First-principles data

crystal	functional	remark	reaction enthalpy at 298 K [kJ/mol]
the gas-phase reaction Ti(C5Me5)(OiPr)3 → Ti(C5Me5)H(OiPr)2 + Me2CO	ωB97M(2)//PBE0-D3(BJ)	not checked against measurements	187.4